Computed values

lanthanum gallium garnet [No. 230] (wavelength: 213, thickness: 1200, diameter: 40, bias: 3, gap: HSE06, bands: semilocal, shift: 0.72) was studied in HSE06, with r2SCAN's spin-orbit correction and a shift set by hand (remark: with an input set by hand), where its calculated band gap in the photodiode equals 5.49 eV.
As2 In3 P1 [No. 36] (wavelength: 850, thickness: 1500, diameter: 30, bias: 3, gap: HSE06, bands: hse06) was studied in HSE06, with r2SCAN's spin-orbit correction, where its calculated band gap in the photodiode equals 0.73 eV.